{"compound": "BiAuCl6", "space_group": "P-1", "system": "(101) surface, ending in Cl (out of 4 Cl) over Cl, Cl, 3 Cl (out of 4 Cl) and Cl", "method": "r2SCAN+rVV10", "position of filled surface states above the valence band edge [eV]": 0.76, "depth of empty surface states below the conduction band minimum [eV]": 0.11, "scalar surface stress ½ Tr f (positive if tensile) [N/m]": 0.1}